Computed values

r2SCAN run on amorphous In-Ga oxide (In:Ga = 2:1), O atom (bonded to 2 In and 1 Ga; 3.19 Å from the defect) at an O vacancy (charge 0; the missing O was bonded to 1 In and 2 Ga; nearest metals In at 1.8 Å, Ga at 1.8 Å, Ga at 2.7 Å, Ga at 3.0 Å and In at 3.6 Å) (remark: not checked against measurements; a learned potential made the glass; the structure isn't a minimum in HSE06; it may ionize in a larger cell; with the core hole its sign may differ) finished: O 1s binding energy shift without final-state effects, relative to the O average in the defect-free film = -0.49 eV, initial-state O 1s core-level shift (CLS) from the same atom's binding energy in the pristine structure = 0.07 eV
r2SCAN with half a core hole run on amorphous In-Ga-Zn-O (In:Ga:Zn = 1:3:6), O atom (neighbours Zn at 1.89 Å (which has 4 O), Zn at 1.90 Å (4 O), Zn at 2.05 Å (4 O), Zn at 2.05 Å (4 O)), no defects, quench #7, broadening = 1 eV, energy calibrated to expt. ZnO peak (remark: such values missed their lab check; a learned potential made the glass) finished: E_onset (O K-edge, σ = 0.25 Mb) = 532.03 eV, O K-edge absorption centroid position in the 528–548 eV window = 539.24 eV, energy position of peak 1 of 5 in the O K-edge X-ray absorption near-edge structure = 534.2 eV, O K-edge NEXAFS peak energy (2nd peak out of 5) = 536.9 eV, O K-edge XAS peak energy E_peak (3rd of 5) = 540.5 eV, position of the 4th of 5 absorption peaks at the O K edge = 543.4 eV
PBE0-D3(BJ)//ωB97X-D3(BJ) run on gaseous TeMePh, name: methyl(phenyl)tellurium (remark: not checked against measurements; the ion is at best metastable) finished: electron affinity (adiabatic, anion in loosely held pieces) = -0.01 eV, VDE (anion optimizes to a loose complex of fragments) = 2.12 eV
r2SCAN run on polar orthorhombic HfO₂ whose cation sites are 3.12% Al and 3.12% Y, with 1.56% of the O sites vacant to compensate, fully relaxed, single Hf₃₀AlYO₆₃ SQS (remark: not checked against measurements) finished: orientationally averaged ε∞ = 4.60